DFT results

Q: What does transition-state theory on r²SCAN+rVV10 give for the reaction [C8H17O3P]H* + HfCp(NMe2)3 → [C8H17O3P]Hf(C5H5)(NMe2)2* + HNMe2 (HfCp(NMe2)3 = (cyclopentadienyl)tris(dimethylamido)hafnium) at a full inhibitor layer of octylphosphonic acid (bound by OctPO3H2 + OH* → PC8H17O3* + H* + H2O; 5.0 per nm²), less one molecule per cell, on amorphous HfO2 with 6.7 OH per nm² (1.19 nm² cell, gas at 10 Pa) (remark: not checked against measurements; from a constrained structure, not a true saddle; one patch of a glass that a learned potential made; the reference layer relaxed to a lower form; with estimated vibrations)?
A: The Arrhenius activation energy E_a with the adsorbed state as initial state, T = 250 °C is 4.72 eV, the log10 of the pre-exponential factor for the reaction from the adsorbed state in s⁻¹ at 250 °C is 8.1, the common logarithm of the forward reaction rate coefficient (per second, from the adsorbed state) at 250 °C is -37.4 and the base-10 logarithm of the reactive sticking coefficient, 250 °C is -50.2.

Task: estimate the transition-state theory on ωB97M-V//r²SCAN+rVV10 result for the reaction C4H7O2* + H2 → nPrCOOH + H* at a full inhibitor layer of butanoic acid (bound by nPrCOOH + OH* → C4H7O2* + H2O; 3.4 per nm²) on a-SiO2 slab with 4.1 surface OH per nm² (in-plane cell area 1.45 nm², pressure of the gas 10 Pa) (remark: r2SCAN+rVV10 missed its lab check on layers' densities and losses; a lower path may exist; one patch of a glass that a learned potential made; the saddle covers only part of the step; the slab has a lower form).
Answer: Arrhenius activation energy E_a with the adsorbed state as initial state, T = 250 °C 1.69 eV, common logarithm of the forward reaction rate coefficient (per second, from the adsorbed state) at 250 °C -6.6, common logarithm of the rate coefficient for the reverse process (per second) at 250 °C 3.3 and base-10 logarithm of the reactive sticking coefficient, 250 °C -19.0